crystal	symmetry	system	experiment	method	remark	result
ZrMoGaC	P3m1	-	-	MACE-MPA-0 (machine-learned potential)	-	elastic constant C44 72.14 GPa; Poisson's ratio (Hill average) 0.283; longitudinal speed of sound in a polycrystal 5.300 km/s; transverse speed of sound in a polycrystal 2.914 km/s; elastic Debye temperature 393.1 K
Ti8Fe6CoIr	I4/mmm	-	-	PET-OMat-S (machine-learned potential)	-	elastic constant C44 76.12 GPa; Poisson's ratio (Hill average) 0.309; longitudinal speed of sound in a polycrystal 6.131 km/s; transverse speed of sound in a polycrystal 3.220 km/s; elastic Debye temperature 452.8 K
Zn5HgSe3Te3	P3m1	-	-	SevenNet-l3i5 (machine-learned potential)	-	elastic constant C44 15.49 GPa; Poisson's ratio (Hill average) 0.330; longitudinal speed of sound in a polycrystal 3.500 km/s; transverse speed of sound in a polycrystal 1.762 km/s; elastic Debye temperature 194.2 K
WTiSi3C5	P3m1	-	-	PET-OMat-S (machine-learned potential)	-	elastic constant C44 53.81 GPa; Poisson's ratio (Hill average) 0.308; longitudinal speed of sound in a polycrystal 7.431 km/s; transverse speed of sound in a polycrystal 3.912 km/s; elastic Debye temperature 576.0 K
MnAu5Sb	P4/mmm	-	-	MACE-MPA-0 (machine-learned potential)	-	elastic constant C44 19.18 GPa; Poisson's ratio (Hill average) 0.408; longitudinal speed of sound in a polycrystal 2.825 km/s; transverse speed of sound in a polycrystal 1.111 km/s; elastic Debye temperature 137.7 K
ordered Ga0.875Al0.125P0.25Sb0.75	R3m	-	-	PET-MAD-S 1.6 (machine-learned potential)	-	elastic constant C44 30.64 GPa; Poisson's ratio (Hill average) 0.248; Vickers hardness (empirical estimate) 4.991 GPa; longitudinal speed of sound in a polycrystal 4.410 km/s; transverse speed of sound in a polycrystal 2.551 km/s; elastic Debye temperature 282.0 K
Rh7Co	Fm-3m	-	-	DFT-HSE06	not the ground state	elastic constant C44 189.6 GPa; largest spin moment on one atom 2.515 μB; Poisson's ratio (Hill average) 0.256; longitudinal speed of sound in a polycrystal 6.231 km/s; transverse speed of sound in a polycrystal 3.569 km/s; elastic Debye temperature 496.3 K
YbCd2P2	P-3m1	-	-	MACE-MPA-0 (machine-learned potential)	-	elastic constant C44 35.48 GPa; Poisson's ratio (Hill average) 0.266; longitudinal speed of sound in a polycrystal 4.003 km/s; transverse speed of sound in a polycrystal 2.261 km/s; elastic Debye temperature 265.0 K
VZrInAl	P4mm	-	-	PET-OMAD-S (machine-learned potential)	-	elastic constant C44 93.56 GPa; Poisson's ratio (Hill average) 0.295; longitudinal speed of sound in a polycrystal 5.281 km/s; transverse speed of sound in a polycrystal 2.849 km/s; elastic Debye temperature 364.3 K
ScPt2Zn2	P4/mmm	-	-	MACE-MPA-0 (machine-learned potential)	-	elastic constant C44 40.55 GPa; Poisson's ratio (Hill average) 0.374; longitudinal speed of sound in a polycrystal 3.715 km/s; transverse speed of sound in a polycrystal 1.667 km/s; elastic Debye temperature 217.3 K
PrRhNiSnSb	P4/nmm	-	-	PET-OMat-S (machine-learned potential)	-	elastic constant C44 53.58 GPa; Poisson's ratio (Hill average) 0.320; longitudinal speed of sound in a polycrystal 4.301 km/s; transverse speed of sound in a polycrystal 2.214 km/s; elastic Debye temperature 269.2 K
Li	Im-3m	-	C44 = 8.78 GPa (bcc, single crystal, 298 K), Poisson's ratio = 0.36 (bcc)	DFT-PBEsol	-	elastic constant C44 10.72 GPa; Poisson's ratio (Hill average) 0.359
MnFe6Co	P4/mmm	-	-	SevenNet-l3i5 (machine-learned potential)	-	elastic constant C44 112.3 GPa; Poisson's ratio (Hill average) 0.293; longitudinal speed of sound in a polycrystal 5.036 km/s; transverse speed of sound in a polycrystal 2.726 km/s; elastic Debye temperature 401.9 K
Ag12Ga3Sn	P4/mmm	-	-	PET-OMat-S (machine-learned potential)	-	elastic constant C44 29.94 GPa; Poisson's ratio (Hill average) 0.408; longitudinal speed of sound in a polycrystal 3.240 km/s; transverse speed of sound in a polycrystal 1.278 km/s; elastic Debye temperature 164.4 K
CdGeCl6	R-3	on the lattice of CdSnCl6	-	SevenNet-0+D3(BJ) (machine-learned potential)	-	elastic constant C44 8.67 GPa; Poisson's ratio (Hill average) 0.278; longitudinal speed of sound in a polycrystal 3.098 km/s; transverse speed of sound in a polycrystal 1.717 km/s; elastic Debye temperature 195.1 K
LaScOTe2	P4/nmm	-	-	MACE-MPA-0 (machine-learned potential)	-	elastic constant C44 20.40 GPa; Poisson's ratio (Hill average) 0.276; longitudinal speed of sound in a polycrystal 3.845 km/s; transverse speed of sound in a polycrystal 2.139 km/s; elastic Debye temperature 239.5 K
MnNi7	P-6m2	-	-	PET-OMat-S (machine-learned potential)	-	elastic constant C44 61.29 GPa; Poisson's ratio (Hill average) 0.306; longitudinal speed of sound in a polycrystal 5.704 km/s; transverse speed of sound in a polycrystal 3.016 km/s; elastic Debye temperature 450.5 K
RuCu3Al6	P3m1	-	-	PET-OMat-S (machine-learned potential)	-	elastic constant C44 59.76 GPa; Poisson's ratio (Hill average) 0.267; longitudinal speed of sound in a polycrystal 6.266 km/s; transverse speed of sound in a polycrystal 3.533 km/s; elastic Debye temperature 473.0 K
SrRhO6Br	P312	-	-	SevenNet-0+D3(BJ) (machine-learned potential)	-	elastic constant C44 34.97 GPa; Poisson's ratio (Hill average) 0.320; longitudinal speed of sound in a polycrystal 5.061 km/s; transverse speed of sound in a polycrystal 2.606 km/s; elastic Debye temperature 360.0 K
TiAg5	P4/mmm	-	-	EAM (force field)	-	elastic constant C44 45.99 GPa; Poisson's ratio (Hill average) 0.368; longitudinal speed of sound in a polycrystal 3.914 km/s; transverse speed of sound in a polycrystal 1.787 km/s; elastic Debye temperature 231.9 K
CdZn3S3Se	P3m1	-	-	PET-OMAD-S (machine-learned potential)	-	elastic constant C44 22.29 GPa; Poisson's ratio (Hill average) 0.324; longitudinal speed of sound in a polycrystal 4.650 km/s; transverse speed of sound in a polycrystal 2.375 km/s; elastic Debye temperature 286.1 K
Rh4AuSn3	P4/mmm	-	-	PET-OMat-S (machine-learned potential)	-	elastic constant C44 55.50 GPa; Poisson's ratio (Hill average) 0.370; longitudinal speed of sound in a polycrystal 4.234 km/s; transverse speed of sound in a polycrystal 1.922 km/s; elastic Debye temperature 251.2 K
Gd2CrO6	I-42m	-	-	CHGNet 0.3.0 (machine-learned potential)	-	elastic constant C44 0.44 GPa; Poisson's ratio (Hill average) 0.449
NiCu7	I4/mmm	-	-	GFN1-xTB (tight binding)	-	elastic constant C44 25.88 GPa; Poisson's ratio (Hill average) 0.384; longitudinal speed of sound in a polycrystal 3.598 km/s; transverse speed of sound in a polycrystal 1.562 km/s; elastic Debye temperature 219.9 K
NbRu2Li	Fm-3m	-	-	DFT-r2SCAN	-	elastic constant C44 60.46 GPa; Poisson's ratio (Hill average) 0.350; longitudinal speed of sound in a polycrystal 5.600 km/s; transverse speed of sound in a polycrystal 2.690 km/s; elastic Debye temperature 372.9 K
Sn4AlC2Se	P-6m2	-	-	PET-MAD-S 1.6 (machine-learned potential)	-	elastic constant C44 35.44 GPa; Poisson's ratio (Hill average) 0.253; longitudinal speed of sound in a polycrystal 4.235 km/s; transverse speed of sound in a polycrystal 2.434 km/s; elastic Debye temperature 302.7 K
ordered W0.6Mo0.4Ru	P4/mmm	-	-	MACE-MPA-0 (machine-learned potential)	-	elastic constant C44 102.7 GPa; Poisson's ratio (Hill average) 0.324; longitudinal speed of sound in a polycrystal 5.540 km/s; transverse speed of sound in a polycrystal 2.828 km/s; elastic Debye temperature 382.4 K
ordered Cs0.5K0.5MgSb0.75As0.25	I4mm	-	-	PET-OMAD-S (machine-learned potential)	-	elastic constant C44 8.80 GPa; Poisson's ratio (Hill average) 0.244; longitudinal speed of sound in a polycrystal 3.132 km/s; transverse speed of sound in a polycrystal 1.824 km/s; elastic Debye temperature 189.0 K
NbNi2Cu3Al2	P3m1	-	-	SevenNet-0 (machine-learned potential)	-	elastic constant C44 26.69 GPa; Poisson's ratio (Hill average) 0.424; longitudinal speed of sound in a polycrystal 5.079 km/s; transverse speed of sound in a polycrystal 1.842 km/s; elastic Debye temperature 261.7 K
ordered In0.2Ga0.8As0.6P0.4	R3m	-	-	PET-OMat-S (machine-learned potential)	-	elastic constant C44 32.45 GPa; Poisson's ratio (Hill average) 0.253; Vickers hardness (empirical estimate) 5.521 GPa; longitudinal speed of sound in a polycrystal 4.818 km/s; transverse speed of sound in a polycrystal 2.770 km/s; elastic Debye temperature 318.8 K
SrVCoP2	I-4m2	-	-	MACE-MPA-0 (machine-learned potential)	-	elastic constant C44 24.27 GPa; Poisson's ratio (Hill average) 0.304; longitudinal speed of sound in a polycrystal 4.826 km/s; transverse speed of sound in a polycrystal 2.561 km/s; elastic Debye temperature 325.3 K
V2SiAs2S2	P-6m2	-	-	PET-MAD-S 1.6 (machine-learned potential)	-	elastic constant C44 51.53 GPa; Poisson's ratio (Hill average) 0.323; longitudinal speed of sound in a polycrystal 5.645 km/s; transverse speed of sound in a polycrystal 2.887 km/s; elastic Debye temperature 369.1 K